{"formula": "Ag₃NiCo₃Ru", "sg": "P1, #1", "case": "P1 ordered phase, 43% dissimilar pairs", "xc": "MACE-MPA-0 (machine-learned potential)", "volume [Å^3/atom]": 14.0}